Simulation summary

PBEsol predicts that Al2C4TaTi5 (P3m1, No. 156) ((0001) in-plane biaxial strain of +1.2%) has a density of states within about 0.4 eV of the Fermi level of 0.319 states/eV per atom, an energy relative to the unstrained cell of 4.268 meV/atom and a mean in-plane stress, positive in tension of 4.706 GPa.
PBEsol gives AlInN2 (R-3m, No. 166) a density of 6.778 g/cm³, a mean distance to the nearest neighbour of 2.139 Å, a lattice constant a of 3.074 Å, a lattice constant c of 15.25 Å and a mean distance from the In site to its 6 nearest neighbours of 2.283 Å.
PET-OMAD-S (machine-learned potential) gives As5Ga5InSb (P3m1, No. 156) a shear modulus (Hill average) of 31.28 GPa, a Young's modulus (Hill average) of 79.46 GPa, an elastic constant C11 of 105.2 GPa, an elastic constant C12 of 36.49 GPa, an elastic constant C13 of 29.38 GPa and an elastic constant C33 of 117.5 GPa.
PBE0 gives Ca3P2 (P-3m1, No. 164) (-1% uniaxial strain parallel to [11-20]) a theoretical smallest direct gap of 3.213 eV.